Calculated properties

baddeleyite (ZrO2), C–vacancy defect pair (C_{O}–Va_{O}), O site (3 × Zr, 2.05–2.16 Å) + O site (4 × Zr, 2.15–2.27 Å), q = 0
functional: r2SCAN
average Bader charge of 2 Zr atoms 1.9 Å from the defect center: 2.45 e
Bader effective charge of an individual Zr atom at a distance of 2.7 Å from the defect center: 2.56 e
Bader effective charge of an individual O atom at a distance of 2.7 Å from the defect center: -1.35 e
Bader effective charge of an individual O atom at a distance of 2.8 Å from the defect center: -1.31 e
average Bader charge of 3 O atoms 2.9 Å from the defect center: -1.34 e
average Bader charge of 2 O atoms 3.1 Å from the defect center: -1.33 e

HfZrO4 (Pc), N on O's site next to a vacancy of O, polar orthorhombic phase, Hf and Zr in alternate (001) planes, charge -1, on the O site with 2 Hf at 2.12 to 2.24 Å and 2 Zr at 2.15 to 2.26 Å and the O site with 2 Hf at 2.13 to 2.25 Å and 2 Zr at 2.13 to 2.26 Å
functional: r2SCAN
Bader effective charge of an individual Zr atom at a distance of 3.0 Å from the defect center: 2.06 e
Bader charge of one Zr atom 3.1 Å from the defect center (lower value of the 2 types at that distance): 2.49 e
q_Bader(Zr) at 3.1 Å from the defect centre (mean of 2 atoms, higher-valued of 2 distinct sets there): 2.62 e
Bader effective charge of an individual O atom at a distance of 3.1 Å from the defect center: -1.34 e
Bader effective charge of an individual O atom at a distance of 3.3 Å from the defect center: -1.34 e
Bader effective charge of an individual O atom at a distance of 3.7 Å from the defect center: -1.37 e